Compound  Space group  System  Method  Remark  Result
AlVO4 (aluminium orthovanadate)  C2/m, No. 12  Mg replacing Al  r²SCAN with HSE06 band edges  -  transition level ε(0/-) measured from the VBM 0.75 eV; transition level ε(0/-) measured down from the CBM 3.12 eV
stannite copper cadmium germanium selenide  -  Cd-on-Cu antisite defect, growth conditions most conducive to defect formation  r²SCAN with HSE06 band edges  further charges may be stable  formation energy at the VBM for charge state +1 -0.11 eV; formation energy at the VBM for charge state 0 0.73 eV